compound & symmetry & system & method & calculated energy gap [eV] \\
\hline
Pb4ZrHf3Y4 & C2/m, monoclinic & constrained to the Y4Hf3ZrSb4 lattice & hybrid DFT (HSE06) & 0.0 \\